DFT results

* initially bare Si0.5Ge0.5(100), with buckled dimers (p(2×2)), after adsorbing 8.2 F per nm², reaction 1/2 F2(g) → F(surface), 1.23 nm² cell: RPA@PBEsol//r2SCAN+rVV10 (remark: r2SCAN+rVV10 missed its lab check on metals; a rebuilt layer, which a real surface needn't reach; one random arrangement of the alloy) mean reaction energy (from zero up to this coverage) -4.32 eV
* amorphous indium-zinc oxide (1:3 In:Zn), O atom (of a hydroxyl; neighbours Zn at 1.97 Å (which has 4 O), Zn at 1.99 Å (5 O), Zn at 2.02 Å (3 O); H at 1.014 Å; 1.01 Å from the defect) at interstitial H (charge -1; as a hydroxyl; nearest metals Zn at 2.2 Å, Zn at 2.3 Å, Zn at 2.4 Å, Zn at 2.6 Å and In at 2.8 Å): HSE06 on r2SCAN geometries (remark: such values missed their lab check; a learned potential made the glass; it may ionize in a larger cell; metals trap two of the electrons, and in HSE06 such forms are almost never as stable as charge +1) quadrupole coupling C_Q of ¹⁷O -3.19 MHz, field-gradient asymmetry η 0.66
* solid Zr(C6H10NO2)2(OtBu)2 (C6H10NO2 has SMILES CC([O-])=CC(=O)N(C)C), molecular crystal, space group C2/c, 2 formula units per primitive cell, hypothetical packing copied from the Ti analogue: rev-vdW-DF2 (remark: this method missed its lab check on differences between like compounds; probably too high, as the crystal has no thermal expansion or disorder) sublimation entropy at 298 K and 1 bar 322 J/(mol K)
* α-quartz SiO2(0001) with 9.7 geminal silanols per nm², band of the bend of OH bonded to Si (mixed with the antisymmetric Si-O stretch of OH bonded to Si; motion of the slab's own bonds; the lower in wavenumber of 2 such; 5 modes per cell), 1.4 nm² cell: PBEsol (remark: not checked against measurements) infrared intensity (per cell, field normal to the surface) 180 km/mol
* clean Si-Co-Si trilayer-terminated CoSi2(111), surface Co atom (bonded to 7 Si, and to C of the adsorbate; 0.4 Å below the adsorbate-free surface's top heavy atom) beside reacted CF3 (split into CF2 (on Co and Si) and F (on Si)), coverage 0.91 per nm²: r2SCAN on r2SCAN+rVV10 geometries (remark: other products may be lower) Bader charge of Co (ground state) -0.76 e, Bader charge of Co (with the core hole, counting its charge) -0.55 e
* W-substitutional Mo in freestanding ML 2H-WS2: HSE06 (remark: a lower bound, as the guest's own compounds aren't counted; not checked against measurements) formation energy when neutral (W-rich, with Mo from bcc Mo) -0.20 eV, formation energy when neutral (S-rich, with Mo from bcc Mo) -2.95 eV
* cubic scandium oxide, P on the O site: HSE06 (remark: an unsure finite-size correction; the host's gap may be too narrow; not checked against measurements) transition level above valence band (+5/+3) 2.66 eV, transition level below conduction band (+5/+3) 3.05 eV
* zincblende silicon carbide, P on the C site, charge +1, no free-carrier scattering, 1e20 defects/cm³: r2SCAN + T-matrix and Boltzmann transport (remark: this method missed its lab check on dopants that give free carriers; the defect's scattering is probably a little low; may not be converged in the phonon mesh) lattice thermal conductivity at 300 K (free paths limited by boundaries to 20 nm) 31.7 W/(m K), lattice thermal conductivity at 300 K (free paths limited by boundaries to 100 nm) 76.3 W/(m K), lattice thermal conductivity at 300 K (free paths limited by boundaries to 1000 nm) 157 W/(m K)